HSE06 on r²SCAN geometries predicts that an In atom (bonded to 6 O; 2.91 Å from the defect) at interstitial H (charge +1; as a hydroxyl; nearest metals Zn at 2.2 Å, In at 2.6 Å, In at 2.7 Å, In at 2.8 Å and In at 2.9 Å) in amorphous multicomponent oxide with In, Ga and Zn cations in a mole ratio of 10:1:1 (remark: such values missed their lab check, which had only other elements; a learned potential made the glass) has a C_Q(¹¹⁵In) of 199 MHz. r²SCAN+rVV10 predicts that the reaction Hf(NMe2)4 → C8H23HfN4* + H* (by C-H scission; Hf(NMe2)4 = tetrakis(dimethylamido)hafnium) at a full inhibitor layer of 3-hexyne (bound by hexyne → C6H9* + ½ H2; 3.2 per nm²) on clean (0001) surface of ruthenium (in-plane cell area 1.57 nm²) has a q_Bader of the reacting Ru atom at the transition state of -0.02 e, a q_Bader of the reacting C atom at the transition state of 0.54 e and a q_Bader of the reacting H atom at the transition state of -0.15 e. r²SCAN-D4//ωB97X-D3(BJ) gives the silylation channel of the gas-phase AlH(CH3)2 + SiH4 reaction leading to Al(SiH3)(CH3)2 + H2 (remark: not checked against measurements) a Δ‡H at 298 K (singlet PES, referenced to separated reactants) of 74.2 kJ/mol. ωB97X-D3(BJ) predicts that gaseous MoBr4⁻ (quartet, anion of: molybdenum tetrabromide) has a zero-point energy E_ZP of 0.081 eV, a lowest vibrational frequency in the harmonic approximation of 21 cm^-1 and a max. harmonic vib. freq. of 300 cm^-1. HISS gives interstitial gold in diamond cubic Si [Fd-3m, No. 227] (net magnetization 1 μB (q = 0), 0 μB (q = -1), metastable geometry for q = 0) (remark: one charge is never the lowest (negative U); the carrier changes its orbital on the way; one vibration describes it poorly; such barriers missed their lab check, and real ones can be far lower) a ΔE_b for electron capture, q = 0 (classical, from potential energy curves along the configuration coordinate) of 0.27 eV. DFT (LDA) gives an uncharged 180° domain wall in an NbOI2-type monolayer of NbOBr2 (at +4% strain along the metal-oxygen chain axis with the other axis held, started within a pair of chains, two walls per 2 cells) (remark: not checked against measurements; the wall may be at a saddle, and functionals differ widely) a wall line energy γ_DW (negative values indicate a preference for stripes) of 1.74 meV/Å and a ratio of the peak polar displacement between domain walls to that of the monodomain layer of 0.98. DFT-HSE06 gives Al on In's site with added H near the interface of amorphous Al2O3 on amorphous In3GaZn2O8 (6.6 Å into the amorphous In3GaZn2O8 from interface 1) (remark: one site in one model; includes a wider rearrangement of the stack; not checked against measurements) an E_b(H) at E_F = E_V of a-In3GaZn2O8 (vs. free H atom, E_b > 0 means bound) of 6.89 eV. r²SCAN + T-matrix and Boltzmann transport predicts that a gold-for-magnesium substitution in periclase (MgO) (-1 charge state, 1 × 10²⁰ defects per cm³, excluding phonon scattering by free carriers) (remark: this method missed its lab check on dopants that give free carriers; the defect's scattering is probably a little low; may not be converged in the phonon mesh) has a LTC at 300 K with the defect modelled solely by changes in interatomic force constants of 39.8 W/mK.